First-principles data

hexagonal In5PdY3 (P-62m, No. 189), -1.5% uniaxial strain along [1-100]
functional: r2SCAN
density of states within about 0.2 eV of the Fermi level: 0.284 states/eV per atom
energy relative to the unstrained cell: 1.717 meV/atom
uniaxial stress, positive in tension: -1.604 GPa

tetragonal AgCrZr2 (P4/mmm, No. 123)
functional: r2SCAN
density of states within about 0.2 eV of the Fermi level: 0.946 states/eV per atom
mean Fermi velocity: 3.173 10⁵ m/s

tetragonal In2Ni2Co2CdMg (P-4m2, No. 115), at 6 GPa
functional: MS-PBEl
density of states within about 0.2 eV of the Fermi level: 0.475 states/eV per atom
spin polarisation near the Fermi level: -17.18 %
largest spin moment on one atom: 1.349 μB

orthorhombic CuCoMnV (Pmmm, No. 47)
functional: LDA
remark: doubtful
density of states within about 0.2 eV of the Fermi level: 0.549 states/eV per atom
mean Fermi velocity: 3.068 10⁵ m/s
spin polarisation near the Fermi level: -41.74 %
shear modulus (Hill average): 113.1 GPa
Young's modulus (Hill average): 293.1 GPa
largest spin moment on one atom: 1.677 μB

Pt6GeSi2 (Fmmm), +0.8% biaxial strain in the (001) plane
functional: PBEsol
density of states within about 0.2 eV of the Fermi level: 0.257 states/eV per atom
energy relative to the unstrained cell: 2.484 meV/atom
mean in-plane stress, positive in tension: 3.301 GPa

trigonal Cu2SrGeSb2 (P-3m1, No. 164), +2% biaxial strain in the (0001) plane, other dimensions held
functional: r2SCAN
density of states within about 0.2 eV of the Fermi level: 0.112 states/eV per atom
energy relative to the unstrained cell: 8.368 meV/atom
mean in-plane stress, positive in tension: 2.795 GPa

trigonal Ga2Cu3Ti5 (P3m1, No. 156)
functional: r2SCAN
density of states within about 0.2 eV of the Fermi level: 0.604 states/eV per atom
spin polarisation near the Fermi level: 2.82 %
largest spin moment on one atom: 0.513 μB

orthorhombic Ga2Zn4La (Cmmm, No. 65), at 5 GPa
functional: PBEsol+SOC
density of states within about 0.2 eV of the Fermi level: 0.302 states/eV per atom

monoclinic PdPt2TeSe5 (Cm, No. 8)
functional: r2SCAN
remark: doubtful: it relaxed to a cell whose proportions differ from the given one's by over 8%
density of states within about 0.2 eV of the Fermi level: 0.250 states/eV per atom
shear modulus (Hill average): 23.91 GPa
Young's modulus (Hill average): 59.66 GPa
Poisson's ratio (Hill average): 0.247
longitudinal speed of sound in a polycrystal: 2.892 km/s
transverse speed of sound in a polycrystal: 1.675 km/s

trigonal Pt2TiS2Se4 (P3m1, No. 156)
functional: r2SCAN+D3(BJ)
density of states within about 0.2 eV of the Fermi level: 0.210 states/eV per atom

tetragonal Zr5Te4 (I4/m, No. 87), -4.5% biaxial strain in the (001) plane, other dimensions held
functional: revTPSS
density of states within about 0.2 eV of the Fermi level: 0.558 states/eV per atom

tetragonal CuAuSb2O2Se2 (P-4m2, No. 115)
functional: TM
density of states within about 0.2 eV of the Fermi level: 0.041 states/eV per atom

orthorhombic ZnMg5 (Amm2, No. 38), +3% biaxial strain in the (100) plane
functional: HSE06
density of states within about 0.2 eV of the Fermi level: 0.327 states/eV per atom
energy relative to the unstrained cell: 9.758 meV/atom
mean in-plane stress, positive in tension: 2.270 GPa

tetragonal Pt3Co3MoTi (P-4m2, No. 115)
functional: TM
density of states within about 0.2 eV of the Fermi level: 0.738 states/eV per atom
spin polarisation near the Fermi level: -31.60 %
largest spin moment on one atom: 1.624 μB

orthorhombic Pt5Co (Cmmm, No. 65)
functional: LDA
density of states within about 0.2 eV of the Fermi level: 1.392 states/eV per atom
spin polarisation near the Fermi level: -31.47 %
largest spin moment on one atom: 1.975 μB

MoAu7 (P-6m2)
functional: PBEsol
density of states within about 0.2 eV of the Fermi level: 0.642 states/eV per atom
shear modulus (Hill average): 39.32 GPa
Young's modulus (Hill average): 110.2 GPa
elastic constant C11: 229.6 GPa
elastic constant C12: 172.6 GPa
elastic constant C13: 144.7 GPa

hexagonal Ga6Zn2Y (P6/mmm, No. 191)
functional: TM
density of states within about 0.2 eV of the Fermi level: 0.439 states/eV per atom

rhombohedral MoNb6 (R-3, No. 148)
functional: r2SCAN
density of states within about 0.2 eV of the Fermi level: 1.170 states/eV per atom

tetragonal BiTi7 (I4/mmm, No. 139)
functional: r2SCAN
density of states within about 0.2 eV of the Fermi level: 1.166 states/eV per atom

MnZn (P4/mmm)
functional: vdW-DF-cx+SOC
density of states within about 0.2 eV of the Fermi level: 0.732 states/eV per atom
largest spin moment on one atom: 2.781 μB
largest orbital moment on one atom, in size: 0.011 μB
experiment: Mn0.50Zn0.50 (alloy, β1, CsCl type, Pm-3m): ordered moment 3.4 μB (for Mn, canted, total Mn moment, neutron diffraction)

orthorhombic TaSc4P5 (Immm, No. 71)
functional: r2SCAN
density of states within about 0.2 eV of the Fermi level: 0.240 states/eV per atom

tetragonal Pt3RuHf2Si4 (P-4m2, No. 115), at 15 GPa
functional: HSE06
density of states within about 0.2 eV of the Fermi level: 0.240 states/eV per atom

monoclinic Bi3Ag2Au4 (C2/m, No. 12), on the lattice of Au4Ag2In3
functional: HSE06
density of states within about 0.2 eV of the Fermi level: 0.312 states/eV per atom

tetragonal Y2PrMg5 (I4/mmm, No. 139), at 4.5 GPa
functional: PBEsol
density of states within about 0.2 eV of the Fermi level: 1.194 states/eV per atom
spin polarisation near the Fermi level: 32.98 %
largest spin moment on one atom: 2.053 μB

tetragonal Ni2HfSi2 (I4/mmm, No. 139), -0.5% uniaxial strain along [110]
functional: HSE06
density of states within about 0.2 eV of the Fermi level: 0.321 states/eV per atom

FePdNi (I4mm)
functional: r2SCAN
density of states within about 0.2 eV of the Fermi level: 0.693 states/eV per atom
mean Fermi velocity: 4.332 10⁵ m/s
spin polarisation near the Fermi level: -57.47 %
shear modulus (Hill average): 65.72 GPa
Young's modulus (Hill average): 176.6 GPa
largest spin moment on one atom: 3.187 μB

rhombohedral ZrTiCN (R3m, No. 160)
functional: LDA
density of states within about 0.2 eV of the Fermi level: 0.314 states/eV per atom
mean Fermi velocity: 6.378 10⁵ m/s

CrFePt6 (P4/mmm), +0.8% biaxial strain in the (110) plane
functional: v2-sregTM
density of states within about 0.2 eV of the Fermi level: 1.073 states/eV per atom
spin polarisation near the Fermi level: 28.69 %
largest spin moment on one atom: 3.360 μB

tetragonal Ni4Pd2FeMn (P4/mmm, No. 123), +1% biaxial strain in the (001) plane, other dimensions held
functional: PBEsol
density of states within about 0.2 eV of the Fermi level: 0.706 states/eV per atom
spin polarisation near the Fermi level: -40.75 %
largest spin moment on one atom: 3.475 μB
energy relative to the unstrained cell: 2.701 meV/atom
mean in-plane stress, positive in tension: 4.235 GPa

cubic Co7Mn (Fm-3m, No. 225)
functional: OFR2
density of states within about 0.2 eV of the Fermi level: 1.105 states/eV per atom
spin polarisation near the Fermi level: -28.34 %
largest spin moment on one atom: 2.710 μB

tetragonal Ir3La2GeSi4 (P-4m2, No. 115), at 1.5 GPa
functional: BEEF-vdW
density of states within about 0.2 eV of the Fermi level: 0.547 states/eV per atom

trigonal In2CuAu (P3m1, No. 156)
functional: WC
density of states within about 0.2 eV of the Fermi level: 0.401 states/eV per atom